formula, system, theory, remark, "log10 of the uptake rate ratio, TiN(100) versus Al2O3, 150 °C", "log10 of the uptake rate ratio, TiN(100) versus Al2O3, 250 °C", "log10 of the uptake rate ratio, TiN(100) versus Al2O3, 350 °C"
clean TiN(100) vs. a-Al2O3 with 7.2 OH/nm², "initial uptake of Mo(C6H6)2 with no inhibitor, precursor pressure at the surface 10 Pa", transition-state theory on r2SCAN+rVV10 (no better than guessing on published processes), "this method missed its lab check on sticking probabilities; first steps on ideal surfaces, not a film's selectivity; one patch of a glass that a learned potential made; the slab has a lower form; this approach missed its lab check on selectivity; uptake on Al2O3 is rough", 7.3, 5.8, 4.7